SrSiO3 (Pm-3m) (+1.5% [110] uniaxial strain) was studied in MACE-MPA-0+D3(BJ) (machine-learned potential), where its total energy per atom referenced to zero strain equals 2.653 meV per atom and its uniaxial stress (tension positive) equals 5.639 GPa.
ZnReO3 (R-3) was studied in HSE06, where its calculated direct band gap equals 1.379 eV and its reciprocal of the direction-averaged inverse hole effective mass equals 1.288 m_e.